4H-SiC (P63mc), Ba on Si's site, 4H polytype, quasi-cubic (k) Si site, charge -2, no free-carrier scattering, 1e20 defects/cm³ | PBEsol (partly with r2SCAN force constants) + T-matrix and Boltzmann transport (remark: the same calculation in r2SCAN missed its lab check on dopants that give free carriers; the defect's scattering is probably a little low; from a small supercell, whose images affect the defect strongly) | average phonon-defect scattering rate at 2 THz due to force-constant changes only: 0.90 ns⁻¹ | average phonon-defect scattering rate at 3 THz due to force-constant changes only: 5.9 ns⁻¹ | average phonon-defect scattering rate at 4 THz due to force-constant changes only: 49 ns⁻¹ | average phonon-defect scattering rate at 6 THz due to force-constant changes only: 230 ns⁻¹ | average phonon-defect scattering rate at 8 THz due to force-constant changes only: 150 ns⁻¹ | average phonon-defect scattering rate at 12 THz due to force-constant changes only: 92 ns⁻¹
C (Fd-3m), interstitial Zn, charge +2, no free-carrier scattering, 1e20 defects/cm³ | r2SCAN + T-matrix and Boltzmann transport (remark: this method missed its lab check on dopants that give free carriers) | average phonon-defect scattering rate at 4 THz due to force-constant changes only: 28 ns⁻¹ | average phonon-defect scattering rate at 6 THz due to force-constant changes only: 450 ns⁻¹ | average phonon-defect scattering rate at 8 THz due to force-constant changes only: 990 ns⁻¹ | average phonon-defect scattering rate at 12 THz due to force-constant changes only: 240 ns⁻¹ | average phonon-defect scattering rate at 16 THz due to force-constant changes only: 250 ns⁻¹ | average phonon-defect scattering rate at 24 THz due to force-constant changes only: 240 ns⁻¹
β-Ga₂O₃ (#12), phosphorus on the gallium site (P(Ga)), tetrahedrally coordinated Ga site, charge state +2, free-carrier scattering neglected, defect concentration 1 × 10²⁰ cm⁻³ | HSE06 (partly with r2SCAN force constants) + T-matrix and Boltzmann transport (remark: the same calculation in r2SCAN missed its lab check on dopants that give free carriers; the defect's scattering is probably a little low; the longest shear waves are probably too slow) | average phonon-defect scattering rate at 1 THz due to force-constant changes only: 0.60 ns⁻¹